DFT results

Calculations on Cu2 Y5 (C2/c) with r²SCAN yield a main component V_zz of the EFG tensor at Cu of 3.73 ×10²¹ V/m², an asymmetry parameter η of the Cu EFG tensor of 0.51, a modulus of the copper nuclear quadrupole coupling e²Qq/h of 19.9 MHz and a maximum copper nuclear quadrupole resonance (NQR) frequency of 10.4 MHz.
Calculations on Ba2SrO3 (P-3m1) with r²SCAN yield a hole effective mass m_h* in the (001) plane of 1.9 m_0 and a hole effective mass along c of 3.4 m_0.
With r²SCAN, we obtain for Sr2Pd3CuSi2 (P3m1) a main component V_zz of the EFG tensor at Cu of 7.12 ×10²¹ V/m², an asymmetry parameter η of the Cu EFG tensor of 0.00, a modulus of the copper nuclear quadrupole coupling e²Qq/h of 37.9 MHz and a maximum copper nuclear quadrupole resonance (NQR) frequency of 18.9 MHz.
With r²SCAN, we obtain for Li2 Na1 O12 Ru6 (P-6) an average volume per atom of 10 Å³/atom.
Calculations on Se1 Si1 Zr1 (P4/nmm) with r²SCAN yield a mean net atomic charge of Zr from Bader analysis of 1.71 e, a mean net atomic charge of Si from Bader analysis of -0.63 e and a mean net atomic charge of Se from Bader analysis of -1.09 e.
Calculations on C24H20BCs (I-42m) with r2SCAN+rVV10 yield a bulk modulus K of 9 GPa.
With r²SCAN, we obtain for In1 Ni2 Sc8 (C2/m) a mean net atomic charge of Sc from Bader analysis of 1.11 e, a mean net atomic charge of Ni from Bader analysis of -3.15 e and a mean net atomic charge of In from Bader analysis of -2.62 e.
Calculations on As4 Ba2 Sr3 (P2_1/c) with r2SCAN+rVV10 yield a closest As–As contact distance of 2.55 Å, a minimum strontium–arsenic bond distance d_min of 3.06 Å and a minimum barium–arsenic bond distance d_min of 3.23 Å.